Formula; Space group; System; Method; Remark; Result
Li2PdAl; F-43m; r2SCAN structure; PBEsol; -; product of bulk resistivity and electron mean free path, ρ₀λ, for constant mean free path 8.26 ×10⁻¹⁶ Ω m²
Si substituting for Al at the Σ5 (310)[001] symmetric tilt grain boundary in CsCl-type RuAl; -; 1.18 solute atoms per nm²; PBEsol + Landauer transport; "the same calculation in r2SCAN missed its lab check on pure metals' clean boundaries; may not be converged"; "excess specific resistance relative to the clean boundary 0.070 fΩ m²; resistance–area product (RA) 2.32 fΩ m²; average reflection probability R 75.3 %; specific Landauer conductance (per unit area) 0.3248 ×10¹⁵ S/m²"
amorphous Al2O3 with 7.2 OH per nm²; -; inhibitor layer of butylamine (bound by BuNH2 + OH* → C4H10N* + H2O), 1.11 nm² cell; ωB97M-V//r2SCAN+rVV10; "r2SCAN+rVV10 missed its lab check on layers' densities and losses; one patch of a glass that a learned potential made; some protons have moved; the full layer is unfavourable at 200 °C and 100 Pa; the slab has a lower form"; number of molecules per unit area at saturation (until sites run out or further molecules gain over 0.5 eV less than the first) 4.5 molecules per nm²
the reaction Al(CH3)2* + MoOCl4* → Al(CH3)2Cl* + MoOCl3* on Mo(110); -; -; r2SCAN+rVV10//rev-vdW-DF2; this method puts whole depositions too far uphill; reaction energy relative to isolated adsorbed species, without coadsorbate interactions -0.69 eV
amorphous HfO2 with 6.7 OH groups/nm²; -; "Cl atom (no bond to the surface; accepting 4 H bonds from O) of reacted Si2Cl6 (split into Cl5Si2 (on O) and Cl (with no bond to the surface)), θ = 0.84 nm⁻²"; r2SCAN ΔSCF on r2SCAN+rVV10 geometries; "its lab check passed, but had no case like this; one small patch, and a learned potential made the glass; other products may be lower"; Cl 2p3/2 XPS binding energy referred to the vacuum level of the surface before adsorption and calibrated to a single measured peak 201.99 eV
aqueous conversion of [Fe(C3H2O4)2(H2O)2]⁻ (octahedral, sextet, ligand bound by 4 carboxyl O) to [Fe(C3H2O4)2(H2O)]⁻ (trigonal bipyramidal, sextet, ligand bound by 4 carboxyl O); -; "balanced by liquid water; ligand, in any protonation state: malonate"; ωB97M-V/SMD//B3LYP-D4 with no outer waters; not checked against measurements; standard Gibbs free energy change at 25 °C 19.1 kJ/mol
3C-CSi; -; C-site Mn, q = +1, spin moment 2 μB, Mn relaxed off-site into an interstitial-vacancy-like configuration, defect density 1e20 cm⁻³, without phonon-carrier scattering; PBEsol (partly with r2SCAN force constants) + T-matrix and Boltzmann transport; "the same calculation in r2SCAN missed its lab check on dopants that give free carriers; the defect's scattering is probably a little low; leaves out scattering by the defect's spin or reorientation; may not be converged in the phonon mesh; from a small supercell, whose images affect the defect strongly"; "lattice thermal conductivity κL at 200 K 229 W m⁻¹ K⁻¹; lattice thermal conductivity κL at 400 K 131 W m⁻¹ K⁻¹; lattice thermal conductivity κL at 600 K 96.3 W m⁻¹ K⁻¹"
AlMe3 adsorbed on amorphous Si3N4 with 4.3 NH2 and 4.3 NH per nm²; -; adsorbed without dissociation, 0.86/nm²; r2SCAN+rVV10; "not checked against measurements; one small patch, and a learned potential made the glass; counts from the monomer, though the vapour can be largely dimers; the surface is metastable, as it has a lower form"; adsorption energy, defined as E(adsorbate/surface) − E(surface) − E(free adsorbate) -1.65 eV
reaction HF* → F* + H* on Si-terminated tetragonal MoSi2(112) precovered with 14.5 F per nm²; -; surface cell area 1.24 nm²; rev-vdW-DF2; "this method missed its lab check on clean surfaces' barriers; the surface itself rearranges; an adsorbed state may be short-lived; the layer has a lower arrangement that the search missed; the layer rearranges into a higher form than its reference, and a lower one may exist; may include a further rebuilding of the surface"; activation barrier relative to the adsorbed reactant 0.93 eV
A-type lanthanum oxide; -; Cu at the La position (Cu_{La}), minimum-energy configuration at every charge state; HSE06; not checked against measurements; "relaxation volume for q = -2, EF at the VBM 7.6 Å³; trace of the relaxation volume tensor for q = -2, EF at the CBM 5.9 Å³; biaxial strain coefficient of the formation energy ((001) plane, tensile strain positive) in charge state -2, Fermi energy at the valence-band maximum -77 meV/%; rate of change of the formation energy with uniaxial-stress tensile strain along [100], q = -2, Fermi energy at the valence band edge, lowest value over orientations -15 meV/%; max. dE_f/dε over orientations (uniaxial stress ∥ [100], tensile ε > 0, q = -2, EF = E_VBM) -9 meV/%"
Si(100)-(2×1), with one Cl on each dimer atom; -; etch step (*Si)2(*SiCl)Si• + HF(g) → (*Si)2(*SiCl)SiF + H(g) (the dangling bond taking F from HF), 1.18 nm² cell; r2SCAN+rVV10; its k-points omit Γ, so the gap may be too wide; "slab HOMO energy vs. vacuum before the reaction step -6.04 eV; vacuum-referenced lowest unoccupied eigenvalue of the slab prior to the step -4.92 eV; highest occupied energy level of the slab relative to vacuum after the reaction step and removal of any gaseous product -6.27 eV; lowest unoccupied energy level of the slab relative to vacuum after the reaction step and removal of any gaseous product -4.77 eV"
wurtzite AlN doped with 41.7% Sc on the cation sites, with the dopants aligned in continuous columns along the c axis; -; variable-cell relaxation to zero stress, Al28Sc20N48 supercell; HSE06; this method missed its lab check; calculated energy gap (counting any defect levels) 4.22 eV
polar orthorhombic (Pca21) Hf0.5Zr0.5O2 with Ti on 12.5% of the cation sites; -; (001) film at +2% biaxial strain, one quasi-random Hf14Zr14Ti4O64 cell, single domain, axis 1 the long one and 3 along the polarization as counted from fluorite; r2SCAN+rVV10; not checked against measurements; "piezoelectric tensor component e33 -3.52 C m⁻²; piezoelectric tensor component e31 -6.14 C m⁻²; piezoelectric tensor component e32 -3.68 C m⁻²; piezoelectric tensor component e15 -0.83 C m⁻²; piezoelectric tensor component e24 0.29 C m⁻²"
Ti at the Cu(111)/α-quartz SiO2(0001) coincidence interface with O-terminated SiO2; -; substitutional at the most loosely packed Cu site, 0.66 nm² per solute, 4:1 supercell matching, rotation 0°, in-plane strain in SiO2 of 2.8% and 2.8%; r2SCAN; "not checked against measurements; an idealized interface, with no sites tried inside the SiO2; the solute relaxes over 1 Å off that site"; solute binding energy relative to a substitutional site in bulk Cu, negative if bound -3.41 eV
gaseous MoOCl3; -; -; ωB97M-V//PBE0-D3(BJ); -; ground-state spin multiplicity 2
low-density a-InGaZnO4 (ρ = 4.75 g/cm³); -; "O atom (of a hydroxyl; neighbours Ga at 1.83 Å (which has 4 O), Zn at 2.01 Å (4 O); H at 0.975 Å; 0.97 Å from the defect) at interstitial H (charge -1; as a hydroxyl; nearest metals Ga at 2.3 Å, Zn at 2.4 Å, In at 2.6 Å, Zn at 2.9 Å and In at 3.0 Å)"; HSE06 on r2SCAN geometries; "such values missed their lab check; a learned potential made the glass; metals trap two of the electrons, and in HSE06 such forms are almost never as stable as charge +1; the sign means little, as η is near 1"; "¹⁷O QCC (C_Q) 5.30 MHz; electric field gradient asymmetry parameter 0.97"
zinc-blende BP; F-43m; O on P's site, neutral, 1 unpaired electron, 1e20 defects/cm³; PBEsol (partly with r2SCAN force constants) + T-matrix and Boltzmann transport; "the same calculation in r2SCAN missed its lab check; leaves out scattering by the defect's spin or reorientation; from a small supercell, whose images affect the defect strongly"; "mode-averaged phonon-defect scattering rate at ν = 1.5 THz 0.089 ns⁻¹; mode-averaged phonon-defect scattering rate at ν = 2 THz 0.28 ns⁻¹; mode-averaged phonon-defect scattering rate at ν = 3 THz 1.5 ns⁻¹; mode-averaged phonon-defect scattering rate at ν = 4 THz 5.5 ns⁻¹; mode-averaged phonon-defect scattering rate at ν = 6 THz 42 ns⁻¹; mode-averaged phonon-defect scattering rate at ν = 8 THz 61 ns⁻¹"
wurtzite AlN with In on 16.7% of the cation sites, with the dopants filling whole columns along c; -; stress-free, Al40In8N48 cell; r2SCAN+rVV10; -; "effective coordination number of aluminum 4.0; d_mean(Al), bond length 1.897 Å; effective coordination number of indium 4.0; d_mean(In), bond length 2.129 Å; effective coordination number of nitrogen 3.8; d_mean(N), bond length 1.915 Å"
Al(CH3)2Br(ads) → Al(CH3)2(ads) + Br(ads) on the W(110) surface; -; -; harmonic transition-state theory on r2SCAN+rVV10//rev-vdW-DF2; "the same calculation in rev-vdW-DF2 missed its lab check on barriers; no saddle was found on the path; a reactant or product has no intact minimum"; common logarithm of the rate constant of the back reaction in s⁻¹ per site, at 300 °C and unit coverages 11.1
cuprous oxide; Pn-3m; Li interstitial defect (Li_{i}); r2SCAN; -; "QTAIM charge of the Li atom with the defect in the +1 charge state 0.90 e; QTAIM charge of the Li atom with the defect in the 0 charge state 0.89 e"
gas-phase reaction Sc(MeCp)3 → ScH(MeCp)2 + cyclo[C(CH2)CHCHCHCH]; -; -; r2SCAN-D4//PBE0-D3(BJ); not checked against measurements; molar enthalpy of reaction at 298 K 229.4 kJ/mol
otherwise uncovered germanium (001) surface with 2×1 periodicity; -; "reaction C2H5* → H* + C2H4(g) (β-hydride elimination; the group's β H atom goes to a surface Ge atom that is two bonds from its site) at the two atoms of one dimer (Ge-C2H5 and Ge-H), 2.56 nm² surface cell"; r2SCAN+rVV10; -; "d(H–Ge) at the TS (bond formed) 1.61 Å; d(C–H) at the TS (bond cleaved) 1.94 Å; TS bond length of the shorter of the two Ge–C bonds that are cleaved 2.31 Å; transition-state interatomic distance of the Ge–C bond broken in the reaction, larger of two values 3.22 Å; minimum possible magnitude of the imaginary frequency at the saddle point 466 cm⁻¹"
wurtzite AlN with Lu on 8.33% of the cation sites; -; stress-free, one quasi-random Al44Lu4N48 cell; LDA; the same calculation in r2SCAN+rVV10 missed its lab check; thickness coupling coefficient kt² 10.5 %
bulk ZnO (P63mc) in which titanium occupies 2.78% of the zinc positions (impurity density 1.2×10²¹ cm⁻³); -; neutral dopants in a periodic supercell, undoped r2SCAN lattice parameters; r2SCAN; not checked against measurements; "mean linear strain ε_lin if the fixed-cell constraint were released 0.368 %; relative change in lattice parameter c on relaxing the cell 0.459 %; in-plane lattice strain (⊥ c) on relaxing the cell 0.323 %; relative change in lattice parameter per unit dopant concentration 3.13 Å³; calculated shift in band-gap energy when only the dopants' lattice strain is included -0.018 eV"
gaseous Pt(O2CH); -; name: (formato)platinum; ωB97M-V//ωB97X-D3(BJ); "spin-contaminated; lacks the spin-orbit correction"; change in cation energy upon geometry optimization from the neutral structure -0.56 eV
amorphous silicon nitride with 20 at.% incorporated H (SiN:H, simulated as Si44N62H26); -; one CO molecule; r2SCAN on r2SCAN+rVV10 geometries; "not checked against measurements; the glass is a bond-switching model; for the intact gas, which may also react with the glass"; solution energy E_sol at the lowest-energy site (gas-phase reference, negative = bound, median over 5 simulation cells) 0.26 eV
wurtzite BeO, 180° domain wall, (21-30) wall plane; -; array of kinks spaced 2.5 cells apart on an IDB*, wall moves as the kinks move, -2% equibiaxial strain in the (0001) plane; LDA on r2SCAN+rVV10 geometries; not checked against measurements; "wall energy 309.4 mJ/m²; Ea for one-step motion of the whole domain wall, per unit area 231.9 mJ/m²"
gas-phase electron-impact dissociative ionization WOF2 + e⁻ → O⁺ + WF2 + 2e⁻; -; -; B2GP-PLYP-D3(BJ)//ωB97X-D3(BJ); "not checked against measurements; a ground state's spin is unsure"; thermodynamic threshold energy at 0 K 21.27 eV
the reaction BOCH(CH2N(CH3)2)(CH3)* → dmap* + B* on Cu(111); -; dmap: 1-dimethylamino-2-propoxide; RPBE//rev-vdW-DF2; -; activation barrier relative to the adsorbed reactant 3.06 eV
the gas-phase dissociation BBr2I → BBrI + Br; -; -; CCSD(T)//ωB97X-D3(BJ); not checked against measurements; BDE(0 K) 4.14 eV
the gas-phase reaction AlMe2Et → AlMeEt + Me; -; -; r2SCAN-D4//PBE0-D3(BJ); not checked against measurements; bond dissociation enthalpy (BDE) at 298 K 319.3 kJ/mol
amorphous SiO2 with 4.1 OH/nm²; -; "reaction [C5H9O2]* + Ru(EtCp)2 → EtCp* + [C5H9O2]Ru(EtCp) (Ru(EtCp)2 = bis(ethylcyclopentadienyl)ruthenium) at a full inhibitor layer of pivalic acid (bound by tBuCOOH + OH* → C5H9O2* + H2O; 2.8 per nm²), less one molecule per cell,, at a gas pressure of 10 Pa, in a 1.45 nm² simulation cell"; transition-state theory on ωB97M-V//r2SCAN+rVV10; "not checked against measurements; from a constrained structure, not a true saddle; one patch of a glass that a learned potential made; the final products' energy is unknown; the slab has a lower form; with estimated vibrations"; "lg(r_net / s⁻¹) per site, competing pathways excluded, T = 150 °C -53.8; lg(r_net / s⁻¹) per site, competing pathways excluded, T = 250 °C -44.2; lg(r_net / s⁻¹) per site, competing pathways excluded, T = 350 °C -37.6"